Computed values

With DD-RSH-CAM, we obtain for NaLiAl2Se4 (No. 82) a calculated band gap of 4.69 eV.
With PBEsol, we obtain for CaPt3B (No. 187) (remark: without LO-TO splitting) a highest zone-center phonon of 549 cm-1.
With PBEsol, we obtain for SbB3As4 (P-4m2) (remark: without LO-TO splitting) a highest zone-center phonon of 722 cm-1.
With SG4, we obtain for LaRhH6 (No. 166) a volume of 8.7 Å³/atom.